Q: What does HSE06 give for a sheet of TaNbAgS4 (remark: doubtful)?
A: The work function is 6.04 eV.

Q: What does HSE06 give for a (110)-oriented surface of PdPtZrSc [F-43m, No. 216] (slab thickness = 9.3 Å)?
A: The work function is 3.63 eV.